Simulation summary

- calcium silver zirconium fluoride (CaAg2ZrF8) [Pmmm]: DFT (r2SCAN) effective mass of electrons along the crystallographic b axis 0.58 m_e, electron effective mass along c 0.74 m_e, electron effective mass along [100] 0.76 m_e
- AuInTe2 [Pccm]: r2SCAN+rVV10 volume per atom 32.2 Å³ per atom